Calculated properties

At the DFT-r2SCAN level, orthorhombic Rb(O2)2 (Cmce, No. 64) shows a reflectance at a wavelength of 450 nm of 2 %, a reflectance at a wavelength of 550 nm of 1 %, a reflectance at a wavelength of 633 nm of 1 % and a reflectance at a wavelength of 650 nm of 2 %.